Calculated properties

InAlP2, P-4m2 phase, with 6.25% of P replaced by Ge (1.4 × 10^21 cm^-3), ordered alloy, neutral dopants in a periodic supercell, undoped r2SCAN lattice parameters, without SOC by DFT-r2SCAN (remark: not checked against measurements) => mean energy of the minority-spin Ge p level in the valence band (above the valence band edge) -0.560 eV, bottom of the minority-spin Ge p level in the valence band (above the valence band edge) -1.02 eV, top of the minority-spin Ge p level in the valence band (above the valence band edge) -0.20 eV, filling of the minority-spin Ge p level in the valence band 95 %, share on Ge of the minority-spin Ge p level in the valence band 27 %